When barium metatantalate (Fm3̄m) is calculated with G0W0 from r2SCAN, with spin-orbit coupling where it matters, averaged at 300 K, over all directions, the mean electron mass by G0W0 is 0.44 mₑ. When K2TaNbO6 (R3m) is calculated with G0W0 from r2SCAN, with spin-orbit coupling where it matters, averaged at 300 K, over all directions, the mean electron mass by G0W0 is 0.92 mₑ. When Na₄CdP₂ (Cc) (start: r²SCAN, carriers: electrons) is calculated with G0W0 from r2SCAN, with spin-orbit coupling where it matters, averaged at 300 K, over all directions, the mean electron mass by G0W0 is 0.14 mₑ. We ran G0W0 from r2SCAN, with spin-orbit coupling where it matters, averaged at 300 K, over all directions on ZnNb4S8 (F-43m) (start: r²SCAN, carriers: electrons) and found that its mean electron mass by G0W0 is 1.23 mₑ. When layered perovskite strontium orthotitanate is calculated with G0W0 from r2SCAN, with spin-orbit coupling where it matters, averaged at 300 K, over all directions, the mean electron mass by G0W0 is 0.70 mₑ. When 1T-platinum(IV) sulfide is calculated with G0W0 from r2SCAN, with spin-orbit coupling where it matters, averaged at 300 K, over all directions, the mean electron mass by G0W0 is 0.40 mₑ. We ran G0W0 from r2SCAN, with spin-orbit coupling where it matters, averaged at 300 K, over all directions on strontium metatantalate (Pnma) and found that its mean electron mass by G0W0 is 1.10 mₑ. We ran G0W0 from r2SCAN, with spin-orbit coupling where it matters, averaged at 300 K, over all directions on RbNaNb₂Se₄ (P3̄m1) (start: r²SCAN, carriers: electrons) and found that its mean electron mass by G0W0 is 0.92 mₑ. We ran G0W0 from r2SCAN, with spin-orbit coupling where it matters, averaged at 300 K, over all directions on MgSc2S4 (Fd-3m) and found that its mean electron mass by G0W0 is 0.57 mₑ. When TiSn₅O₁₂ (P4̄2₁m) is calculated with G0W0 from r2SCAN, with spin-orbit coupling where it matters, averaged at 300 K, over all directions, the mean electron mass by G0W0 is 0.30 mₑ.